According to DFT-r2SCAN, Ag2RaSiS4 in No. 23 has a me* along a of 0.23 m_e, an effective electron mass in the b direction of 0.29 m_e and a me* along c of 0.41 m_e.

According to r2SCAN+rVV10, PbSrSiS4 in No. 11 has an effective electron mass at 6° to the a direction of 0.29 m_e, an effective electron mass in the b direction of 0.64 m_e and an electron effective mass in a direction tilted 6 degrees from the perpendicular to the ab plane of 1.1 m_e.

According to DFT-r2SCAN, MoCrBiNaO8 in No. 82 has a me* in the ab plane of 1.1 m_e.

At the DFT-r2SCAN level, CrSr4N4 in No. 62 shows an effective electron mass in the b direction of 2.6 m_e, a me* along a of 3.0 m_e and a me* along c of 8.2 m_e.

According to r2SCAN+rVV10, H2ClI in No. 8 has an electron effective mass at 3° from [101] of 0.31 m_e, an effective electron mass in the b direction of 1.8 m_e and an electron effective mass at 5° from [10−1] of 2.0 m_e.

According to r2SCAN+rVV10, thulium oxide iodide in No. 129 has a me* in the ab plane of 2.0 m_e and a me* along c of 2.0 m_e.

At the r2SCAN+rVV10 level, TlCl4 in No. 12 shows an effective electron mass in the b direction of 1.3 m_e, an electron effective mass at 11° from the normal to the bc plane of 1.8 m_e and an electron effective mass in a direction tilted 11 degrees from the c axis of 2.2 m_e.

According to r2SCAN+U, VNa2Cl4 in No. 65 has a me* along c of 1.5 m_e and a me* along a of 4.1 m_e.

At the r2SCAN+rVV10 level, HgNpS2O8 in No. 164 shows a me* in the ab plane of 4.3 m_e.

At the r2SCAN+U+rVV10 level, WCs2OCl5 in No. 107 shows a me* in the ab plane of 9.0 m_e and a me* along c of 4.1 m_e.

According to DFT-r2SCAN, MoMg3H6 in No. 148 has a me* in the ab plane of 0.97 m_e and a me* along c of 0.74 m_e.

At the r2SCAN+rVV10 level, URbCs2Br8 in No. 10 shows an effective electron mass in the b direction of 19 m_e, an electron effective mass in a direction tilted 2 degrees from the perpendicular to the ab plane of 20 m_e and an effective electron mass at 2° to the a direction of 25 m_e.